TiMoC2 (space group R-3m, No. 166) by r²SCAN → G-modulus 219 GPa, Young's modulus 531 GPa
Mg3B2O2 (space group R-3m, No. 166) by r2SCAN+rVV10 → density 3.19 g/cm³, E_compound − E_competing phases 64 meV atom⁻¹, cohesive energy (E_coh) 5.14 eV/atom, electronic density of states at the Fermi level N(EF) 0.09 per eV per atom
BaAgP (space group P6_3/mmc, No. 194) by r2SCAN+rVV10 → G-modulus 37 GPa, Young's modulus 93 GPa
Te3Se4 (space group R-3m) by r2SCAN+rVV10 → net magnetization 0.00 μ_B/atom
RbPt6Cd6 (space group Immm, No. 71) by phonons alone in r2SCAN, at 300 K → electron λ_mfp (300 K, r2SCAN) 8.4 nm
TlSbO2 (space group Pbcm, No. 57) by PBEsol → volume per atom 20.1 Å3/atom
Sr2Br3F13 (space group P-1, No. 2) by PBE0 (remark: without LO-TO splitting) → highest Γ-point phonon frequency 642 cm⁻¹
LaCrOS2 (201) (space group Pnma, No. 62) by r²SCAN → surface energy 0.98 J m-2
HgGaAlGeAs4 (space group I-4, No. 82) by r²SCAN → B0 68 GPa
Ga5As5H5I2BrCl2 (space group Pmn2_1, No. 31) by r2SCAN with independent particles and HSE06's gap, at 589 nm → double refraction at 589 nm (if that is longer than the direct-gap wavelength) 0.330, refractive index at 589 nm (for photon energies below the direct gap) 2.50
Sc2PS (110) (space group P4/mmm, No. 123) by r²SCAN → surface energy 0.72 J m-2
SrLa5BiSe7 (space group P1) by r²SCAN → net magnetization 0.00 μ_B/atom
Hg2TaNbH2S4 (space group P3m1, No. 156) by r2SCAN+rVV10 → G-modulus 25 GPa, Young's modulus 64 GPa
hafnium germanate (HfGeO4) (space group I4_1/amd, No. 141), temperature: 300 by r²SCAN → largest eigenvalue of κ_lat (r2SCAN, phonon BTE, T = 300 K) 14.31 W m⁻¹ K⁻¹, κL (avg., isotopically pure, 300 K, r2SCAN-BTE) 13.02 W m⁻¹ K⁻¹, Γ_4ph/Γ_total of heat-carrying phonons at room temperature (r2SCAN, BTE) 4.2 %, r2SCAN BTE mean free path Λ50 at 50% thermal conductivity accumulation at room temperature 49.2 nm, κph,a (300 K, r2SCAN BTE) 12.24 W m⁻¹ K⁻¹, b-axis lattice thermal conductivity at room temperature from the Boltzmann transport equation with r2SCAN 12.24 W m⁻¹ K⁻¹
CuAuGaAlTe4 (space group I-4, No. 82) by HSE06 → calculated electronic band gap 1.30 eV
lithium titanium oxyphosphate (LiTiO(PO4)) (space group Pnma, No. 62) by r2SCAN+rVV10 → ΔHf -2.88 eV/atom
Cs3C4S (space group R-3m, No. 166) by a learned potential, on a structure that the potential relaxed and DFT didn't → V_MLIP (MLIP-relaxed geometry, not DFT-relaxed) 31.85 Å3/atom, MLIP formation energy (MLIP-relaxed structure, no DFT relaxation) -0.431 eV/atom, ΔE_MLIP vs. competing phases (MLIP-relaxed, not DFT-relaxed) 72 meV atom⁻¹
BeGeN2 (space group P4_12_12, No. 92) by r²SCAN → density 4.75 g/cm³, E_compound − E_competing phases 47 meV atom⁻¹, cohesive energy (E_coh) 5.03 eV/atom
BeAl2TiO6 (space group Pnma, No. 62) by r2SCAN+U → G-modulus 140 GPa, Young's modulus 350 GPa
KMn2HTe2 (space group P4/mmm, No. 123) by r2SCAN+rVV10 → spin-phonon frequency shift Δω at Γ 75 cm⁻¹, lowest zone-center optical mode frequency found in either magnetic configuration 72 cm⁻¹
MoO2F (space group P4/mmm, No. 123) by G0W0@r2SCAN → band narrowing at EF from r2SCAN to G0W0 5 %, occupied band width W_occ (G0W0 starting from r²SCAN) 10.14 eV, quasiparticle residue ZF at the Fermi surface in G₀W₀ starting from r2SCAN 0.62
TiNbTe4 (space group P2/m, No. 10) by r2SCAN+D4 → volume per atom 27.6 Å3/atom
InN (space group Pbca), gap: G0W0, wavelength: 193, period: 100, width: 30, height: 150 by r2SCAN with the gap of G0W0@r2SCAN, with independent particles → real part of the film's complex refractive index at 193 nm 1.99, k_film(193 nm) 1.15
YIn5N6 (space group P31m), temperature: 300, grain: 50 by Boltzmann equation in r2SCAN → average lattice thermal conductivity at room temperature from the Boltzmann transport equation with r2SCAN 50.53 W m⁻¹ K⁻¹, r2SCAN BTE phonon thermal conductivity κph in the direction of poorest heat conduction at room temperature 47.86 W m⁻¹ K⁻¹, highest-to-lowest directional ratio of lattice thermal conductivity κl at room temperature obtained by solving the BTE with r2SCAN force constants 1.17, mean ratio of phonon line width to phonon frequency at room temperature (DFT-BTE, r2SCAN) 0.30 %, fractional contribution of intermode tunnelling to κph at room temperature from the phonon Boltzmann equation in r2SCAN 1.00 %, isotropically averaged lattice contribution to the thermal conductivity for a crystallite size of 50 nm at room temperature (DFT, r2SCAN) 15.5 W m⁻¹ K⁻¹